Computed values

compound  symmetry  case  method  remark  isotropic ¹⁷⁷Hf hyperfine coupling a [MHz]  axial ¹⁷⁷Hf hyperfine coupling b (A∥ = a + 2b) [MHz]
monoclinic HfO2  P21/c  interstitial Li, charge 0, spin 1/2, about C1 symmetry, nucleus: Hf with 7 O at 2.07 to 2.25 Å, 3.22 Å from the atom with the most spin  HSE06  hardly checked against measurements for such a metal; this charge is never the stable one; the orbital term is left out, and may be large; the isotropic part lacks core polarization  -17.8  5.64